DFT results

monoclinic Y3Cu4Zn2 (C2/m), (010) facet, 6.4 Å film by SevenNet-l3i5 (machine-learned potential) → surface formation energy 0.93 J m⁻²
tetragonal Fe3CoNi (P4mm), (110) facet, 5.2 Å film by r²SCAN (remark: doubtful: it includes the strain energy of another functional's geometry) → surface formation energy 2.36 J m⁻²
Ca3YHf2As6 (C2/m), (010) surface, 17.8 Å film by PBEsol → surface formation energy 1.20 J m⁻²
monoclinic scandium orthoaluminate (P2_1/m), (010) facet, 8.1 Å film by HSE06 → surface formation energy 1.61 J m⁻²
tetragonal CoPt2Ni (P4/mmm), (110) facet, 3.8 Å film by PBEsol → surface formation energy 2.49 J m⁻²
Sc3As2S (P-3m1), (10-10) surface, 13.1 Å film by optPBE-vdW (remark: doubtful: it includes the strain energy of another functional's geometry) → surface formation energy 1.88 J m⁻²
orthorhombic Ga2AlN3 (C222_1), (110) facet, 8.5 Å film by PBEsol → surface formation energy 3.49 J m⁻²
monoclinic Fe2Pd8Al (C2/m), (100) facet, 13.2 Å film by PBEsol → surface formation energy 2.10 J m⁻²
Pt2Pd3Cu (P4/mmm), (110) surface, 5.8 Å film by PBEsol → surface formation energy 2.05 J m⁻²
Pd2ZnIn2 (P4/mbm), (100) surface, 10.3 Å film by r²SCAN → surface formation energy 1.37 J m⁻²
orthorhombic bismuth trioxide (Pbcn), (010) facet, 5.2 Å film by PBEsol → surface formation energy 0.27 J m⁻²
trigonal NaPdO6I (P312), (11-20) facet, 5.1 Å film by PET-OMat-S (machine-learned potential) → surface formation energy 0.99 J m⁻²
B20 PtAl, (001) facet, 4.9 Å film by PBEsol → surface formation energy 1.63 J m⁻²
tetragonal V2Pt (I4/mmm), (101) facet, 12.9 Å film by PBEsol → surface formation energy 2.69 J m⁻²
rhombohedral cadmium carbodiimide (R-3m), (10-10) facet, 6.1 Å film by WC (remark: doubtful: it includes the strain energy of another functional's geometry) → surface formation energy 0.65 J m⁻²
orthorhombic ScTi2N3 (Immm), (010) facet, 4.3 Å film by PBEsol → surface formation energy 1.50 J m⁻²